Simulation summary

Compound; Space group; Method; Result
ScVGe; #139; r2SCAN; "3d-projected local density of states at the Fermi level per eV per scandium atom 0.57; 3d-projected local density of states at the Fermi level per eV per vanadium atom 0.50; 4s-projected local density of states at the Fermi level per eV per germanium atom 0.002; 4p-projected local density of states at the Fermi level per eV per germanium atom 0.22"
C13H20O5; #4; r2SCAN+rVV10 shifted to the HSE06 gap; "long-wavelength index of refraction 1.59; high-frequency dielectric constant ε∞ 2.53; refractive index n (λ = 589 nm) 1.60; optical anisotropy Δn in the long-wavelength limit 0.051; birefringence at 589 nm 0.054; Abbe no. 71"